Formula  Case  Theory  Remark  Result
unpassivated Ru(0001) surface  reaction Co(C5H5)(CO)* → Co(C5H5)* + CO* (further dissociation; following CoCp(CO)2 → Co(C5H5)(CO)* + CO*; the grafted Co is bonded to three Ru of the surface), 1.01 nm² slab cell  rev-vdW-DF2//r2SCAN+rVV10  not checked against measurements; a structure isn't fully relaxed; its electronic state is in doubt  activation energy barrier (Ea) 0.39 eV; reverse activation energy 0.17 eV
clean Ge(001)-(2×1)  reaction C2H2(g) → C2H2* (addition to dangling bonds; one C atom bonds to each site) at the two atoms of one dimer (bare Ge and bare Ge), 2.56 nm² slab cell  RPBE//r2SCAN+rVV10  r2SCAN+rVV10 missed its lab check on barriers  Ea (relative to the adsorbed state) 0.21 eV; apparent activation energy (TS relative to the separated reactants) 0.21 eV; reverse activation energy 1.44 eV
Re(0001) with 3.8 F per nm² on its terrace  etch step *ReF5 + *F → ReF6(g) (the Re is an adatom, and takes F from the terrace), 1.05 nm² cell  RPBE//r2SCAN+rVV10  not checked against measurements; a higher saddle may lie on the way  forward activation energy 1.09 eV
otherwise H-covered 4H-SiC(0001)  reaction H(g) + CH3* → CH4(g) (abstraction by a radical) at a surface Si atom, a neighbouring Si bears H, 0.98 nm² cell  HSE06-D3(BJ)//r2SCAN+rVV10 with a CCSD(T) cluster correction  r2SCAN+rVV10 missed its lab check on barriers  Ea (relative to the adsorbed state) 1.18 eV; apparent activation energy (TS relative to the separated reactants) 1.16 eV; reverse activation energy from the adsorbed products 2.00 eV
TiN(100) (clean surface)  reaction Mo(PhEt)2 → C16H19Mo* + H* (by C-H scission, with the H going to the surface's N; Mo(PhEt)2 = bis(ethylbenzene)molybdenum), lateral cell area: 1.16 nm²  RPBE//r2SCAN+rVV10  r2SCAN+rVV10 missed its lab check on barriers; crowded by its periodic images  activation energy Ea referenced to the adsorbed state 1.38 eV
amorphous Si3N4 with 4.3×10¹⁴ cm⁻² NH2 and 4.3×10¹⁴ cm⁻² NH  reaction [C2H3O2]* + Mo(PhEt)2 → [C2H3O2]Mo(PhEt)* + PhEt (Mo(PhEt)2 = bis(ethylbenzene)molybdenum) at a full inhibitor layer of acetic acid (bound by AcOH + NH2* → C2H3O2* + NH3; 4.3 per nm²), lateral cell area: 1.16 nm²  HSE06-D3(BJ)//r2SCAN+rVV10  not checked against measurements; crowded by its periodic images; from a constrained structure, not a true saddle; its edge-sharing tetrahedra may be unusually reactive; one patch of a glass that a learned potential made; the slab has a lower form; the top may be a constrained point on the way into the layer  activation energy Ea referenced to the adsorbed state 2.65 eV
amorphous SiO2 (4.1 OH/nm²)  etch step (*O)3Si(OH) + HF(g) → (*O)2SiF(OH) + *OH (HF breaking the Si-O back bond, with a neighbouring group of the surface as the proton's relay), 1.45 nm² cell, Si site starting with 1.60, 1.63, 1.64 and 1.64 Å bonds to O  RPBE//r2SCAN+rVV10  r2SCAN+rVV10 missed its lab check on barriers; a higher saddle may lie on the way; a lower path may exist; one patch of a glass that a learned potential made; one site of one small amorphous model; the saddle covers only a later part of the step; the surface is metastable, as it has a lower form  activation energy Ea, referenced to the adsorbed state 2.54 eV; energy of the transition state relative to the isolated reactants 2.27 eV
otherwise H-passivated Si(001)-2×1 surface  reaction GeH3CH3(g) → GeH2CH3* + H* (dissociative adsorption) at the two atoms of one dimer (bare Si and bare Si), 2.36 nm² slab cell  r2SCAN+rVV10  this method missed its lab check on barriers  Ea (relative to the adsorbed state) 0.29 eV; apparent activation energy (TS relative to the separated reactants) -0.22 eV; reverse activation energy 2.35 eV
clean (110) facet of Mo  reaction SiMe2(NMe2)2 → C6H17N2Si* + H* (by C-H scission; SiMe2(NMe2)2 = bis(dimethylamino)dimethylsilane), lateral cell area: 1.12 nm²  optB88-vdW//r2SCAN+rVV10  r2SCAN+rVV10 missed its lab check on barriers; crowded by its periodic images  activation energy Ea referenced to the adsorbed state 0.23 eV
H-terminated Si(001)-(2×1) with rebonded SB steps  reaction H* + H* → H2(g) (recombinative desorption) at two neighbouring rebonded atoms at a step's foot (Si-H and Ge-H), 4.73 nm² slab cell  RPBE//r2SCAN+rVV10  r2SCAN+rVV10 missed its lab check on barriers  activation energy barrier (Ea) 1.74 eV; reverse activation energy from the adsorbed products 0.00 eV; energetic span of the reaction path, desorption included (largest rise from any state to a later one) 1.74 eV
hydroxylated monoclinic ZrO2(001), with 7.5 bridging OH per nm²  reaction O-H* + AlMe2(OiPr) → O-AlMe(OiPr)* + CH4 (first ligand exchange), 1.07 nm² cell  HSE06-D3(BJ)//r2SCAN+rVV10  r2SCAN+rVV10 missed its lab check on barriers  Ea (relative to the adsorbed state) 0.80 eV; apparent activation energy (TS relative to the separated reactants) -2.05 eV; reverse activation energy from the adsorbed products 1.00 eV
amorphous MoO3 with 4.1 × 10¹⁴ OH/cm² (model of Mo native oxide)  reaction SiMe2(NMe2)2 → SiMe2(NMe2)* + NMe2* (SiMe2(NMe2)2 = bis(dimethylamino)dimethylsilane), lateral cell area: 1.46 nm²  rev-vdW-DF2//r2SCAN+rVV10  r2SCAN+rVV10 missed its lab check on barriers; a structure isn't fully relaxed; an electron probably moves on adsorption; one patch of a glass that a learned potential made; the adsorbed molecule is an ion  activation energy Ea referenced to the adsorbed state 0.97 eV
clean 2×1-reconstructed Si(001) surface with one Ga atom at the nearest like surface site to which the reaction site is not bonded  reaction SiH4(g) → SiH3* + H* (dissociative adsorption) at the two atoms of one dimer (bare Si and bare Si), 2.36 nm² slab cell  r2SCAN+rVV10  this method missed its lab check on barriers  Ea (relative to the adsorbed state) 0.34 eV; apparent activation energy (TS relative to the separated reactants) -0.10 eV; reverse activation energy 2.18 eV; overall kinetic barrier (largest cumulative energy climb between any state and a later one) 0.34 eV
W(110) with a terrace F density of 8.0 per nm²  etch step *WOF3 + *F → WOF4(g) (the W is an adatom, and takes F from the terrace), lateral cell area of 1.13 nm²  r2SCAN+rVV10  not checked against measurements  forward activation energy 0.90 eV; backward barrier from an intermediate 0.06 eV; effective barrier including desorption, defined as the largest rise from any state to a later state 3.94 eV
amorphous Al2O3 with 7.2 OH per nm²  reaction O-H* + Mo(PhEt)2 → O-Mo(PhEt)(PhEt·H)* (Mo(PhEt)2 = bis(ethylbenzene)molybdenum) at a full inhibitor layer of ethanol (bound by EtOH + OH* → C2H5O* + H2O; 5.4 per nm²), less one molecule per cell,, 1.11 nm² cell  rev-vdW-DF2//r2SCAN+rVV10  not checked against measurements; a spectator ligand has slipped on or left its metal; an unconfirmed saddle; crowded by its periodic images; one patch of a glass that a learned potential made; the slab has a lower form  activation energy Ea referenced to the adsorbed state 2.68 eV
bare C54-TiSi2(001)  reaction aniline → NHPh* + H* (by N-H scission, with further changes of bonds), 1.57 nm² cell  RPBE//r2SCAN+rVV10  r2SCAN+rVV10 missed its lab check on barriers; includes a rearrangement of the surface; other bonds change too; the slab has a lower form  activation energy Ea referenced to the adsorbed state 1.05 eV